{"formula": "Mg2Ga2S2Se3", "sg": "P-3m1", "case": "sheet, 2 layers", "xc": "r2SCAN+D3(BJ)", "cleavage energy [J/m2]": 0.3}